PbGe7 (space group P3m1) by GFN1-xTB (tight binding) (remark: without LO-TO splitting) => highest-frequency Γ mode without LO–TO splitting 224 cm-1
Y2ScInN4 (space group Cm), -1% biaxial strain in the (001) plane by PET-OMAD-S (machine-learned potential) => cell volume per atom 12.9 Å3/atom
lithium bismuth niobium oxide (Li₂BiNbO₆) (space group R3), +2% biaxial strain parallel to (101̄0), zero out-of-plane strain by GGA-PBE => average nearest-neighbor distance ⟨dNN⟩ 2.004 Å, distance from lithium to the closest atom in its first coordination shell 2.014 Å, first-shell Li bond distance (max.) 2.286 Å
platinum nickel silicide (PtNiSi₂) (space group Pmc2₁) by r²SCAN => electronic density of states near the Fermi level (within about 0.2 eV) 0.237 states/eV per atom
iron selenide (space group P6₃mc) by rev-vdW-DF2 => ρ 6.928 g cm⁻³, average nearest-neighbor distance ⟨dNN⟩ 2.291 Å, lattice parameter along the a axis 3.141 Å, lattice parameter c 7.563 Å, smallest separation between any iron atom and another atom 2.291 Å; vs measured: FeSe (P4/nmm): density = 6.78 g/cm³
palladium (space group Fm3̄m) by GGA-PBEsol => longitudinal wave speed cL in a polycrystal 4.800 km/s, polycrystalline transverse sound velocity 2.121 km/s, Debye temperature (elastic) 291.5 K; vs measured: longitudinal speed of sound = 4.68 km/s, transverse speed of sound = 1900 m/s (fcc), Debye temperature = 275 K
barium titanate (space group Amm2), +1% biaxial strain parallel to (001) by GW (G₀W₀@PBE) => calculated energy gap 3.65 eV; vs measured: unstrained BaTiO3 (tetragonal, P4mm): band gap = 3.2 eV (approximate)
Sc2InN3 (space group P-3m1), +3% biaxial strain in the (0001) plane, other dimensions held by CHGNet 0.3.0 (machine-learned potential) => E(ε) − E(0) 24.77 meV atom⁻¹, mean in-plane normal stress in the tension-positive convention 10.48 GPa
SnSi3 (space group P-4m2) by GGA-PBE => K0 71 GPa
BaPtCd (space group P-6m2) by GGA-PBEsol => cell volume per atom 27.8 Å3/atom
Al4AsSb3 (space group R3m), +1% biaxial strain in the (0001) plane by GGA-PBE => cell volume per atom 29.1 Å3/atom
intermetallic MoRu₃ (space group P6̄m2), uniaxial ε_[112̄0] = +3%, ε⊥ = 0 by GGA-PBE (remark: doubtful) => E(ε) − E(0) 15.97 meV atom⁻¹